Task: estimate the LAK result for a neutral barium monovacancy in BaPtSi3 (space group I4mm, No. 107) (supercell size: 25 atoms) (remark: doubtful: the average over energy may be far from the value at the Fermi level itself, and can even change the other way).
Answer: mean density of states in a window of roughly ±0.4 eV centred on E_F 0.329 states/eV per atom

Q: What does optB88-vdW give for CdTaVO6 (space group Cm, No. 8) (remark: doubtful)?
A: The electron effective mass m* is 2.43 m₀.

Q: What does PBE0@PBE give for hafnium oxide(100) surface (space group P42/nmc, No. 137) (5.3 Å thick)?
A: The theoretical smallest valence-to-conduction band gap at the same k-point is 4.860 eV.
In experiments on bulk HfO2 (phase not stated), the smallest direct gap is 5.9 eV.

Q: What does GGA-PBEsol give for AuCuSnBi(11-20) surface (space group P3m1, No. 156) (8.9 Å thick)?
A: The WF is 4.46 eV.

Q: What does revPBE give for the (11-20) surface of ScAlN2 (space group P3m1) (6.7 Å film)?
A: The IP is 4.24 eV.

Q: What does GGA-PBE give for a neutral platinum-on-magnesium antisite in LiMgPt4 (space group P-6, No. 174) (supercell size: 36 atoms)?
A: The mean density of states in a window of roughly ±0.4 eV centred on E_F is 0.636 states/eV per atom.

Q: What does optB88-vdW give for a sheet of Ti3SnS8 (space group P-3m1) (2 layers)?
A: The WF is 6.56 eV.

Q: What does GGA-PBEsol give for CoFe (space group Cmmm, No. 65)?
A: The lattice constant a is 2.789 angstrom, the unit-cell parameter b is 4.001 angstrom, the unit-cell edge length c is 3.956 angstrom, the volumetric mass density is 8.634 g/cm^3, the average distance from each atom to its closest neighbor is 2.420 angstrom and the shortest interatomic distance d_min is 2.420 angstrom.
As measured, CoFe (wairauite, Pm-3m) has a density of 8.23 g/cm³ (calculated from X-ray cell).